First-principles data

1. KCa2YO4 [Cmmm]: HSE06 calculated Eg^dir 5.31 eV
2. Sr2OF2 [P3m1]: r2SCAN density ρ 4.63 g cm⁻³, E_compound − E_competing phases 102 meV per atom, atomization energy per atom 5.27 eV per atom
3. thallium(I) telluride [P63/mmc]: HSE06+D3 density ρ 8.52 g cm⁻³, E_compound − E_competing phases 54 meV per atom
4. YbHgSn [P63mc]: r2SCAN bulk resistivity at room temperature 41.3 μΩ·cm
5. HgAl2S4 [I-4]: HSE06 formation energy -0.97 eV per atom
6. Pd2SnTe6 [P-3m1]: r2SCAN mean atomic volume 27.2 Å³ per atom
7. Ca(SCN)2 [C2/c]: HSE06 calculated Eg^dir 4.81 eV, density ρ 2.09 g cm⁻³, E_compound − E_competing phases 257 meV per atom
8. AlSiSe3 [R-3]: r²SCAN+rVV10 electron density-of-states effective mass 0.20 m_0, electron effective mass in the lightest direction 0.16 m_0, maximum directional electron effective mass 0.38 m_0, CB to CB+1 separation ΔE at the CBM k-point 1.00 eV, hole density-of-states effective mass 2.84 m_0, hole effective mass in the lightest direction 0.84 m_0